First-principles data

1. Ag3F4 [P63/m], (0001) surface, ending in Ag3F4 over Ag3F4: r²SCAN WF 5.87 eV